DFT results

HSE predicts that H at an interstitial site neighboring H at an interstitial site in HfZrO4 (hafnium zirconium oxide) (space group Pc) (polar orthorhombic phase, alternating Hf/Zr (001) layers, charge state -1, S = 1/2, approximately C1 symmetry) (remark: this charge is never the stable one) has a total spin-up minus spin-down population of the H atoms of 0.31 electrons, a total spin-up minus spin-down population of the Hf atoms of 0.04 electrons, a total spin-up minus spin-down population of the O atoms of 0.19 electrons and a total spin-up minus spin-down population of the Zr atoms of 0.46 electrons.
r²SCAN gives a Zn atom (bonded to 4 O; 3.56 Å from the defect) at interstitial H (charge -1; as H on metal; nearest metals Zn at 1.6 Å, In at 2.2 Å, Ga at 2.2 Å, Ga at 3.3 Å and Zn at 3.6 Å) in a-In–Ga–Zn–O with cation ratio In:Ga:Zn = 1:2:1 (remark: not checked against measurements; a learned potential made the glass; usually not the lowest form at this charge; includes a lasting rearrangement of the glass; without the cell's charged background, about 0.2 eV higher per unit of positive charge; with the core hole its sign may differ) an initial-state Zn 1s core-level binding energy shift relative to the Zn average in the defect-free film of 0.31 eV and a defect-induced initial-state shift in the Zn 1s binding energy of the same atom of 0.06 eV.